formula & symmetry & case & functional & remark & result \\
\hline
isolated neutral V–Co atom pair & - & lowest state found, classical two-body scattering using the repulsive portion of V(R), COM collision energy & scalar-relativistic r2SCAN & not checked against measurements & σ$_{m}$ at 100 eV 2.87 Å²; σ$_{m}$ at 300 eV 1.81 Å²; σ$_{m}$ at 1000 eV 0.999 Å²; σ$_{m}$ at 3000 eV 0.520 Å² \\
gaseous AsO & - & name: arsenic monoxide & ωB97X-D3(BJ) & - & charge on the As atom from Hirshfeld population analysis (HPA) 0.33 e; charge on the O atom from Hirshfeld population analysis (HPA) -0.33 e; unpaired spin population on arsenic from Hirshfeld analysis 0.77; unpaired spin population on oxygen from Hirshfeld analysis 0.23 \\
In-Ga-Zn oxide (amorphous, 1:2:1 metal atomic ratio) & - & O atom (bonded to 2 In and 2 Ga; 3.16 Å from the defect) at an O vacancy (charge +2; the missing O was bonded to 3 Ga; nearest metals Ga at 2.5 Å, Ga at 2.6 Å, Ga at 2.8 Å, Zn at 3.5 Å and Ga at 3.6 Å) & r²SCAN & such values missed their lab check; a learned potential made the glass; includes a lasting rearrangement of the glass & ¹⁷O quadrupole coupling C_Q (eQV_zz/h) -2.64 MHz; η$_{Q}$ 0.40 \\
amorphous Si3N4 with 4.3 NH2 and 4.3 NH per nm² & - & reaction NH2* + MeSH → SMe* + NH3 (MeSH = methanethiol), 1.16 nm² cell, gas at 10 Pa & transition-state theory on rev-vdW-DF2//r2SCAN+rVV10 & not checked against measurements; its edge-sharing tetrahedra may be unusually reactive; one patch of a glass that a learned potential made; the slab has a lower form & E$_{a}$ for desorption of the gaseous product (Arrhenius, 250 °C) 0.42 eV; 250 °C desorption rate constant of the gaseous product, as log10(k/s⁻¹) 10.6 \\
α-quartz SiO$_{2}$(0001) with a geminal silanol density of 9.7 nm⁻² & - & C atom (in C3H9Si; bonded to 3 H and Si; one of 3 alike) of the adsorbed product of the step O-H* + SiMe3(NMe2) → O-SiMe3* + HNMe2, at a coverage of 0.70/nm² & PBEsol ΔSCF on r2SCAN+rVV10 geometries & its lab check passed, but had no case like this; the product may have lower forms & BE(C 1s) relative to E$_{vac}$ of the surface prior to adsorption (single-line experimental calibration) 289.65 eV \\
monoclinic HfO$_{2}$ & P2$_{1}$/c, No. 14 & Mg substitutional on Hf (MgHf), defect charge -2, conc. 1E20 cm-3, w/o free-carrier scattering, directional avg. & PBEsol (partly with r2SCAN force constants) + T-matrix and Boltzmann transport & the same calculation in r2SCAN missed its lab check on dopants that give free carriers; the defect's scattering is probably a little low; the host's anharmonic force constants fit less well than usual & k$_{L}$ (T = 200 K) 16.2 W/(m K); k$_{L}$ (T = 400 K) 8.35 W/(m K); k$_{L}$ (T = 600 K) 5.82 W/(m K) \\
LuCuSi (lutetium copper silicide) & P6$_{3}$/mmc, No. 194 & structure optimized with r2SCAN & r2SCAN + spin-orbit coupling + Boltzmann transport with a constant mean free path & not checked against measurements & [ρ(B) − ρ(0)]/ρ(0) (orbital, B ⊥ J, mean of three axes, Bλ = 100 T nm) 3.0 %; [ρ(B) − ρ(0)]/ρ(0) (orbital, B ⊥ J, mean of three axes, Bλ = 1000 T nm) 81 %; orbital Δρ$_{∥}$/ρ$_{0}$ averaged over three axes at Bℓ = 100 T·nm 0.35 %; orbital Δρ$_{∥}$/ρ$_{0}$ averaged over three axes at Bℓ = 1000 T·nm 7.3 % \\
amorphous indium-gallium oxide (1:5 In:Ga) & - & O atom (bonded to 1 In and 2 Ga; 3.47 Å from the defect) at interstitial H (charge +1; as a hydroxyl; nearest metals Ga at 2.3 Å, Ga at 2.4 Å, Ga at 2.5 Å, Ga at 2.8 Å and Ga at 3.4 Å) & LAK on r2SCAN geometries & such values missed their lab check; a learned potential made the glass; includes a lasting rearrangement of the glass & ¹⁷O quadrupole coupling C_Q (eQV_zz/h) 3.98 MHz \\
stack of orthorhombic Hf0.5Zr0.5O2 between TiN(111) electrodes with 5.6 more O per nm² & - & interface index 2 & HSE & one small model of the interface; run without spin; this method failed its lab check on electron barriers & barrier for holes between the metal Fermi level and the oxide valence band edge 4.61 eV \\
gaseous Ge(OEt)⁻ & - & anion of: ethoxogermanium & ωB97M-V//ωB97X-D3(BJ) & - & ground-state 2S + 1 value 3 \\
wurtzite Al0.75Sc0.25N with Ga on 25% of the cation sites & - & stress-free, one quasi-random Al24Sc12Ga12N48 cell & DFT-LDA & - & lattice parameter a 3.210 Å; unit-cell dimension along the c axis 5.029 Å \\
the reaction COOH* → CO* + OH* on Si-terminated tetragonal WSi2(112) & - & - & RPBE//rev-vdW-DF2 & - & transition-state energy relative to the adsorbed reactant 0.62 eV \\
O vacancy near the interface of amorphous HfO$_{2}$ on one-layer WSe$_{2}$ & - & site in the amorphous HfO$_{2}$ film, 5.0 Å off interface 2, CN = 3 (Hf) & HSE06+D3(BJ) & one site in one model; shallow levels aren't counted; the defect moves or rebonds away from this site; a lower structure may be missing & equilibrium defect charge for any Fermi-level position within the band gap of monolayer WSe$_{2}$ 2 e \\
pseudomorphic niobium on rhenium (0001) & - & - & GGA-PBEsol & the same calculation in r2SCAN+rVV10 missed its lab check on wetting & ΔE per atom for adding monolayer 1 from unstrained bulk metal (< 0 for wetting) 0.05 eV; excess surface energy of the monolayer-covered substrate over the bare substrate, bulk-metal reference 0.12 J m⁻²; overlayer-to-subsurface energy difference per atom, E$_{sub}$ − E$_{surf}$, for the first ML capped by one substrate layer 0.42 eV \\
SiHCl$_{3}$* dissociation to SiCl$_{3}$* + H* on the CoSi$_{2}$(110) surface exposing both Co and Si & - & - & optB88-vdW//rev-vdW-DF2 & not checked against measurements & Δ$_{r}$E for separately adsorbed species -0.74 eV \\
YRhSi & Pnma & r2SCAN structure, axes b < a < c & HSE & - & ballistic conductance per unit area across the (111) plane 0.340 ×10¹⁵ S/m² \\
amorphous gallium-zinc oxide (1:2 Ga:Zn) & - & O atom (bonded to 1 Ga and 3 Zn; 3.08 Å from the defect) at interstitial H (charge -1; as H on metal; nearest metals Zn at 1.6 Å, Zn at 1.8 Å, Zn at 2.8 Å, Zn at 3.2 Å and Ga at 3.3 Å) & r²SCAN & such values missed their lab check; a learned potential made the glass; usually not the lowest form at this charge; includes a lasting rearrangement of the glass & ¹⁷O quadrupole coupling C_Q (eQV_zz/h) -3.14 MHz; η$_{Q}$ 0.52 \\
In-Ga-Zn oxide (amorphous, 4:1:1 metal atomic ratio) & - & In atom (bonded to 5 O; 3.59 Å from the defect) at an O vacancy (charge +2; the missing O was bonded to 3 In and 1 Ga; nearest metals Ga at 1.6 Å, In at 2.1 Å, In at 2.5 Å, In at 2.8 Å and In at 3.3 Å) & HSE06 on r2SCAN geometries & such values missed their lab check, which had only other elements; a learned potential made the glass & quadrupole coupling constant C_Q of ¹¹⁵In 217 MHz \\
bare (100) face of MgO & - & Si atom (in C3H9Si; bonded to 3 C, and to O of the surface) of reacted SiMe3Cl (split into C3H9Si (on O) and Cl (on Mg)), at a coverage of 0.71/nm² & r2SCAN on r2SCAN+rVV10 geometries & other products may be lower & ground-state q$_{Bader}$(Si) 2.88 e; Bader charge of Si with the core hole (hole charge included) 2.17 e; Bader electrons gained by the adsorbate upon core-hole creation (overestimates the charge transfer) 0.27 \\
the gas-phase dissociation SiPh(OMe)2 → SiPh(OMe) + OCH3 & - & - & r2SCAN-D4//ωB97X-D3(BJ) & not checked against measurements & bond dissociation energy D_0 3.30 eV \\
amorphous Ga-Zn oxide (Ga:Zn = 5:1) & - & Ga atom (bonded to 4 O at 1.83 to 1.86 Å) (the higher in coupling of 2 such), defect-free, quenched sample 2 & r2SCAN with semicore states & such values missed their lab check; a learned potential made the glass & nuclear quadrupole coupling constant C_Q of ⁷¹Ga 29.7 MHz \\
TiN (titanium nitride) & Fm$\bar{3}$m, No. 225 & W substitutional on Ti (WTi) & r²SCAN & - & W Bader charge 1.77 e; atomic magnetic moment of tungsten 0.0 μB; relaxation volume ΔV$_{rel}$ 1.1 Å³; d$_{min}$(W-N) 2.14 Å \\
Ge-H oxidation of GeF$_{3}$-H by H$_{2}$O$_{2}$(aq) & - & reactants plus 3 explicit H2O, etchant conc. 1 M, multistep oxidative route & ωB97M-V/C-PCM//B3LYP-D4 & this method missed its lab check; probably too high, as this functional overestimates saddles with a long O-O bond & Gibbs energy of the third transition state relative to the separated reactants (H-O forms, Ge-H breaks and O-O breaks, 25 °C) 103.4 kJ/mol \\
Rh & Fm$\bar{3}$m, No. 225 & suspended (110)-oriented film, 0.67 nm in thickness,, slab of 5 atomic layers, ordered F adlayer (9.8 atoms/nm²) on the top surface, 300 K, transport along [001] & r²SCAN & not checked against measurements; magnetic here, unlike the bulk, perhaps spuriously; functionals differ widely on its moments & conductance per unit width in the ballistic limit 8.88 G₀/nm; area-specific ballistic conductance G$_{bal}$/A 1.02 ×10¹⁵ S/m²; per-area ballistic conductance ratio (G/A)/(G/A)_bulk 0.430; conductivity relative to bulk at the same constant relaxation time 0.184; majority-spin fraction of the ballistic conductance 60 %; ballistic conductance normalised by that of the bare film for the same transport direction 0.658 \\